First-principles data

La₃Au₂As₄, thin film exposing the (010) face, ≈8-Å-thick layer with the outermost As substituted by Bi, indices in the ordered crystal's lattice basis by hybrid DFT (HSE06) -> vacuum work function 4.31 eV
tetragonal Zr₄RhGe (I422), (100) surface plane, film thickness 6.5 Å by DFT (r2SCAN) -> vacuum work function 3.18 eV